Within optB88-vdW//rev-vdW-DF2, the reaction Ru(Me-amd)* → Ru* + Me-amd* on Al/Ru-terminated RuAl(110) (Me-amd: N,N'-dimethylacetamidinate) (remark: this method puts whole depositions too far uphill) is found to have a reaction energy (each species adsorbed separately) of 0.16 eV.
the reaction NiCl2* + Al* → AlCl* + NiCl* on Al-terminated NiAl(100) was studied in r2SCAN+rVV10//rev-vdW-DF2 (remark: this method puts whole depositions too far uphill), where its reaction energy (each species adsorbed separately) equals 0.30 eV.
Within r2SCAN+rVV10//rev-vdW-DF2, O<sub>2</sub>* dissociation to 2 O* on Cp/Rh(211) at 1.7 Cp/nm² (surface cell area 1.78 nm²) (remark: not checked against measurements; it may split as it lands; the search may have missed a lower arrangement of the layer; the slab's lower magnetic state isn't used) is found to have a reaction energy (each species adsorbed separately) of -2.58 eV.
Within RPBE//r2SCAN+rVV10, the reaction Cl(g) + H* → HCl(g) (abstraction by a radical) at a surface Ge atom on H-covered Ge(110) (1.36 nm² cell) (remark: not checked against measurements) is found to have a reaction energy (from the separated reactants to the separated products) of -1.56 eV, a reaction energy (from the separated reactants to the adsorbed products, before desorption) of -1.56 eV and a desorption energy of the gaseous product of 0.01 eV.
Within rev-vdW-DF2, the reaction OH* → H* + O* on Al/Cu-terminated η2-CuAl(001) (axes b < c < a) (remark: not checked against measurements) is found to have a reaction energy (each species adsorbed separately) of -0.05 eV.
Within r2SCAN+rVV10//rev-vdW-DF2, the surface reaction cyclo[CH(SiI)CHCHCHCH]* -> cyclo[CH(Si)CHCHCHCH]* + I* on the (131) face of C54 TiSi<sub>2</sub>, Si/Ti-terminated, in the a < b < c setting (remark: not checked against measurements) is found to have a reaction energy (each species adsorbed separately) of -0.89 eV.
the surface reaction H<sub>2</sub>O_ads → OH_ads + H_ads on Ir(211) with 1.8 × 10¹⁴ cm⁻² of preadsorbed CH<sub>2</sub>CHCH<sub>2</sub> (surface cell area 1.09 nm²) was studied in RPBE//rev-vdW-DF2 (remark: not checked against measurements), where its reaction energy (each species adsorbed separately) equals -0.69 eV.
the reaction Hf(N(CH3)2)* → Hf(CH3NCH2)* + H* on Si-terminated HfSi(210) (axes b < c < a) was studied in r2SCAN+rVV10//rev-vdW-DF2 (remark: this method puts whole depositions too far uphill), where its reaction energy (each species adsorbed separately) equals 0.22 eV.
the reaction Ru(chd)(CO)3* + O* → Ru(CO)3* + cyclo[CH(O)CH2CH2CHCHCH]* on Ru(10-11) (chd: 1,3-cyclohexadiene) was studied in optB88-vdW//rev-vdW-DF2 (remark: this method puts whole depositions too far uphill; a ligand is bound by another atom than usual), where its reaction energy (each species adsorbed separately) equals 0.55 eV.
Within RPBE//rev-vdW-DF2, the reaction Zr(CH3)F3* → ZrF3* + CH3* on Al-terminated D023-ZrAl3(110) (remark: this method puts whole depositions too far uphill) is found to have a reaction energy (each species adsorbed separately) of 0.27 eV.
Within rev-vdW-DF2, MoF5* + SiI3* → MoF4* + SiFI3* on Si-terminated h-MoSi2(10-11) (remark: this method puts whole depositions too far uphill; the surface itself rearranges; an adsorbate has partly split) is found to have a reaction energy (each species adsorbed separately) of 0.39 eV.
Within RPBE//r2SCAN+rVV10, the ligand transfer F* + TiCl4 → Cl* + TiFCl3, which hands Cl to a top Zr atom (originally bonded to 5 F and 3 O; already with 1 Cl in place of as many F) on ZrO<sub>2</sub>(-111) (monoclinic, fluorinated surface, 18.0 F/nm²) (1.33 nm² surface cell) (remark: not checked against measurements; the ligand ends on another atom; the starting surface has a lower form; the surface is metastable, as it has a lower form) is found to have a reaction energy (from the most strongly bound state found to the separated products) of -0.52 eV.
The etch step (*Si)2(*SiI)SiI + Br(g) → (*Si)2SiIBr + *SiI• (Br• breaking the Si-Si dimer bond) on mono-I-terminated Si(100)-(2×1) (one I bonded to each dimer atom) (1.18 nm² surface cell) was studied in r2SCAN+rVV10 (remark: not checked against measurements; includes the strain of a crowded layer; other bonds change too; without the halogen atom's spin-orbit coupling), where its reaction energy (from the separated reactants to the product, at the best site found) equals 0.05 eV.
The etch step (*Ge)(*GeH)GeCl2 → the surface without it + GeCl2(g) (GeCl2 leaving; once the site has reacted with 1 HCl) on (110) surface of germanium with every outermost atom terminated by a single hydrogen atom (1.36 nm² surface cell) was studied in r2SCAN+rVV10 (remark: this method missed its lab check on desorption), where its reaction energy (to the separated products) equals 0.87 eV and its desorption energy of the gaseous product equals 0.47 eV.
Within r2SCAN on r2SCAN+rVV10 geometries, the reaction Si-O + CH3OH → Si-OCH3 + H-O of one molecule with one Si-O bond in amorphous HfSiO4 (at one 1.62 Å bond picked as typical, with the attacked Si bonded to 4 O, and the leaving O to 2 Si at an angle of 133° to the bond) (remark: the same calculation in r2SCAN+rVV10 missed its lab check on reaction energies; a learned potential made the glass; other bonds change too; the search is unsure in glasses with a metal) is found to have a reaction energy (from the free gas and the empty glass, negative if favourable) of 1.18 eV.
The reaction N-H* + N-Ta(NMe2)4* → (N)2Ta(NMe2)3* + HNMe2 (later ligand exchange; following N-H* + Ta(NMe2)5 → N-Ta(NMe2)4* + HNMe2; the grafted Ta is bonded to one NH of the surface) on β-Si<sub>3</sub>N<sub>4</sub>(0001) slab with 6.0 NH<sub>2</sub> and 6.0 NH surface sites per nm² (1.50 nm² supercell) was studied in rev-vdW-DF2//r2SCAN+rVV10 (remark: not checked against measurements; may be largely strain), where its reaction energy (to the separated products) equals 0.87 eV, its reaction energy (to the adsorbed products, before desorption) equals 0.62 eV and its desorption energy of the gaseous product equals 0.24 eV.